Calculated properties

Task: estimate the HSE06 on r2SCAN geometries result for an O atom (bonded to 3 Ga at 1.81 to 1.95 Å) in amorphous Ga₂O₃ (melt-quench model no. 5, without defects) (remark: such values missed their lab check; a learned potential made the glass).
Answer: quadrupole coupling C_Q of ¹⁷O 4.15 MHz

Task: estimate the ωB97M-V/C-PCM//B3LYP-D4 result for the breaking of the Y-O bond in a cluster model of Y₂O₃, Y(OH)₂(H₂O)-OY(OH)₂(H₂O), on reaction with H₃PO₄ in the aqueous phase (1 M etchant, 3 more waters treated explicitly, bond from the metal to the incoming group forms first) (remark: this method missed its lab check; the change with temperature is unreliable; the metal has fewer neighbors than in many solids, so may react far more easily than its film; the metal may hold too few waters; ωB97M-V's barriers on metals are below measured ones; forms with a further bridge, which can be much lower, were left out).
Answer: log10 of the Eyring rate per bond in s⁻¹ (80 °C, 1 mol/L of etchant) 2.7 and log10 of the Eyring rate per bond in s⁻¹ (160 °C, 1 mol/L of etchant) 4.5

Q: What does DFT (r2SCAN) give for Cd migration by the vacancy mechanism in ZrC in Fm-3m (on Zr's site, paired with a vacancy of Zr)?
A: The Bader charge of Cd (at the transition state) is 0.65 e, the magnetic moment of Cd (at the transition state) is 0 μB, the relaxation volume (at the transition state) is 5.5 Å³ and the shortest Cd-C distance (at the transition state) is 2.36 Å.

Task: estimate the r2SCAN+rVV10 result for one hafnium atom on an unsupported 1T-phase HfSe₂ monolayer with one selenium vacancy on the upper side (remark: this method missed its lab check; may not be converged).
Answer: energy relative to the free atom (at the transition state for passing through) -3.02 eV, energy relative to bulk Hf (at the transition state for passing through) 3.67 eV and energy relative to an adatom on the pristine sheet (at the transition state for passing through) 1.49 eV

Q: What does a mean-field microkinetic model on rev-vdW-DF2 (worse than guessing on published processes) give for thermal ALD of MoSi2 on Si-terminated tetragonal MoSi2(112) from MoH2Cp2, then SiH3CH3 (doses: 10 Pa for 2 s then 100 Pa for 10 s, with 5 s purges) (remark: this model missed its lab check; growth from the precursor alone may be false; the model has no sink for the precursor's carbon, so any that stays limits growth; saturation is unsure, as dense layers rebuild the surface; no growth of MoSi2; that may be false, as this functional puts deposition too far uphill)?
A: The net Mo growth per cycle (100 °C) is 0.00 atoms/nm² and the net Si growth per cycle (100 °C) is 0.00 atoms/nm².

Task: estimate the LAK on r2SCAN geometries result for an In atom (bonded to 6 O; to 5 O without the defect; 3.72 Å from the defect) at an O vacancy (charge +2; the missing O was bonded to 4 Zn; nearest metals Zn at 2.5 Å, Zn at 2.6 Å, Zn at 2.6 Å, Zn at 2.9 Å and Zn at 3.0 Å) in amorphous In-Ga-Zn-O (In:Ga:Zn = 5:1:6) (remark: such values missed their lab check, which had only other elements; a learned potential made the glass).
Answer: quadrupole coupling C_Q of ¹¹⁵In 277 MHz

Q: What does r2SCAN ΔSCF on r2SCAN+rVV10 geometries give for a surface O atom (bonded to 2 Zr, and to Al of the adsorbate; 0.2 Å below the adsorbate-free surface's top heavy atom) beside the adsorbed product of the step O-H* + AlMe2(OiPr) → O-AlMe(OiPr)* + CH4 on hydroxylated monoclinic ZrO2(001), with 7.5 bridging OH per nm² (coverage 0.93 per nm²) (remark: its lab check passed, but had no case like this; the product may have lower forms)?
A: The core-level O 1s binding energy (from the vacuum level of the adsorbate-free surface, calibrated to one measured line) is 535.44 eV, the core-level O 1s binding-energy shift (relative to the substrate's own line) is 0.42 eV, the initial-state part of the O 1s shift (relative to the substrate's own line) is -0.01 eV and the final-state (screening) part of the O 1s shift (relative to the substrate's own line) is 0.43 eV.

Task: estimate the HSE06 on r2SCAN geometries result for an O atom (bonded to 1 In, 1 Ga and 1 Zn; 3.07 Å from the defect) at an O vacancy (charge +2; the missing O was bonded to 2 Ga and 2 Zn; nearest metals Ga at 2.1 Å, Zn at 2.2 Å, Zn at 2.4 Å, Ga at 2.4 Å and Zn at 3.2 Å) in amorphous In-Ga-Zn-O (In:Ga:Zn = 2:1:3) (remark: such values missed their lab check; a learned potential made the glass).
Answer: quadrupole coupling C_Q of ¹⁷O 6.05 MHz